First-principles data

- bare α-Al2O3(0001), reaction H2S → SH* + H* (dissociative adsorption), 1.37 nm² cell: r²SCAN+rVV10 (remark: this method missed its lab check on barriers) activation barrier (from the adsorbed state) 0.05 eV, transition-state energy (relative to the separated reactants) -0.95 eV, reverse barrier 0.52 eV